Computed values

Task: estimate the HSE06 with spin-orbit coupling result for orthorhombic zirconium dioxide in Pbcn.
Answer: calculated energy band gap 5.96 eV
As measured, ZrO2 (phase not stated) has a band gap of 5.8 eV (indirect).

Q: What does r2SCAN give for tetragonal polonium dioxide in P4_2/mmc?
A: The magnetic moment is 0.00 Bohr magnetons per atom.

Task: estimate the r2SCAN+U result for triclinic Cr4Ti5GeO18 in P-1.
Answer: atomic volume 10.2 Å³/atom

Q: What does r2SCAN give for tetragonal Re2BeB2 in P4/mbm?
A: The magnetic moment is 0.00 Bohr magnetons per atom.

Task: estimate the r2SCAN result for HfAl3 in P4/mmm.
Answer: atomic volume 16.9 Å³/atom

Q: What does HSE06 give for hexagonal Al4Rh2O9 in P6_3/mcm?
A: The magnetic moment is 0.00 Bohr magnetons per atom.

Q: What does r2SCAN give for the orthorhombic CoFe4Te4 (102) surface in Pmm2 (remark: may be polar)?
A: The γ_surf is 0.53 J/m2.

Task: estimate the r2SCAN result for orthorhombic DyNiSn in Pnma.
Answer: elastic shear modulus 46 GPa and Young modulus 119 GPa

Q: What does r2SCAN+rVV10 give for rhombohedral CaBi2Te4 in R-3m?
A: The atomic volume is 34.4 Å³/atom.

Q: What does HSE06 give for tetragonal CdZnSi2P4 in I-4?
A: The calculated smallest direct gap is 2.12 eV, the calculated fundamental gap including spin–orbit effects is 2.11 eV, the density is 3.69 g/cm3 and the formation energy with respect to competing phases is 11 meV per atom.

Q: What does Boltzmann equation in r2SCAN give for triclinic CuNb3O8 in P-1 (temperature: 300)?
A: The orientation-averaged phonon thermal conductivity at 300 K from r²SCAN Boltzmann transport calculations is 5.73 W/(m·K), the smallest principal value of the lattice thermal conductivity tensor at 300 K from the Boltzmann transport equation with r²SCAN is 2.64 W/(m·K), the κ_ph anisotropy ratio (max/min, 300 K, r2SCAN-BTE) is 3.02, the average phonon broadening relative to mode frequency at 300 K from the BTE with the r2SCAN functional is 2.49 % and the Wigner coherence term as a fraction of the total lattice thermal conductivity at 300 K (r2SCAN, Boltzmann transport) is 10.20 %.

Task: estimate the r2SCAN result for rhombohedral PbZr2SnSe6 in R-3.
Answer: density 5.31 g/cm3, formation energy with respect to competing phases 63 meV per atom and cohesive energy 4.38 eV/atom

Task: estimate the strained cells' stresses (r2SCAN+rVV10) result for rhombohedral BiCd2SbI4 in R3m (temperature: 600, bands: hse06, carriers: electrons, doping: 19).
Answer: input longitudinal modulus for the AMSET calculation 32 GPa

Task: estimate the r2SCAN+rVV10 result for Cd2TeSe in P-4m2.
Answer: atomic volume 31.4 Å³/atom

Q: What does PBEsol give for tetragonal Nb2Si3Sb in P4mm?
A: The enthalpy of formation is -0.52 eV/atom.

Q: What does r2SCAN give for the tetragonal LiMg2AuAs2 (110) surface in I-42d?
A: The γ_surf is 0.59 J/m2.